## YAG (Al5Y3O12), Na-for-Y substitution (NaY), best-case growth conditions for incorporation, μ_Na = -2.44 eV and μ_Y = -8.43 eV with the elemental standard states as zero
r²SCAN with HSE06 band edges results
remark: not checked against measurements
defect formation energy ΔH_D,q (q = -2, E_F = E_V): 6.87 eV
formation energy with the Fermi level at midgap: 0.62 eV